Task: estimate the r2SCAN meta-GGA result for tetragonal Ge$_{2}$Ta$_{2}$Ti in P4/mbm.
Answer: cell volume per atom 16.3 A^3/atom

Task: estimate the vdW-DF2 result for tetragonal Al$_{4}$Fe$_{3}$Ru in P4/mmm.
Answer: cell volume per atom 12.9 A^3/atom

Task: estimate the r2SCAN-L result for tetragonal Rh$_{2}$ScTe$_{2}$Yb in P$\bar{4}$m2 (ε$_{biax}$ = -1% in the (001) plane).
Answer: cell volume per atom 21.6 A^3/atom

Task: estimate the DFT (PBEsol) result for Na2LuScTe4 in P2/m.
Answer: cell volume per atom 28.9 A^3/atom

Q: What does r2SCAN meta-GGA give for tetragonal F$_{5}$Fr$_{2}$Pd in P4/mmm (ε$_{biax}$ = +0.5% in the (001) plane)?
A: The cell volume per atom is 23.4 A^3/atom.

Q: What does r2SCAN meta-GGA give for orthorhombic ordered SrMn$_{2}$Si$_{1.5}$Ge$_{0.5}$ in Amm2 (under 6 GPa pressure) (remark: doubtful: the cells may be in different spin or electronic states, so their differences needn't come from the stated change)?
A: The cell volume per atom is 17.1 A^3/atom.

Task: estimate the PET-MAD-S 1.6+D3(BJ) (machine-learned potential) result for trigonal ordered Mg$_{2}$Zn$_{0.5}$Hg$_{0.5}$As$_{2}$ in P3m1 (uniaxial strain ε = -4.5% along [0001]).
Answer: cell volume per atom 20.0 A^3/atom

Q: What does DFT (PBEsol) give for Cu2Al in I4/mmm?
A: The cell volume per atom is 12.2 A^3/atom.